Simulation summary

According to HSE06 on r²SCAN geometries, argon interstitial at the Lomer edge dislocation in Si [#227] (Burgers vector 1/2⟨110⟩, line along ⟨110⟩, glide plane (001), core structure: 5/7 ring, one defect per 15.4 Å of line) (remark: the same calculation in r2SCAN missed its lab check; the crystal between the cell's cores is strongly sheared) has a binding energy to the dislocation in charge state 0 (positive = attractive) of 3.77 eV.

At the HSE06 on r²SCAN geometries level, Ga on Si's site at the Si core of the basal 90° Shockley partial in SiC [P63mc] (4H polytype, Burgers vector 1/3⟨1-100⟩, line along ⟨11-20⟩, glide plane (0001), core structure: glide set, with the single-period reconstruction, one defect per 12.3 Å of line) (remark: the same calculation in r2SCAN missed its lab check in Si) shows a binding energy to the dislocation in charge state -1 (positive = attractive) of 0.46 eV.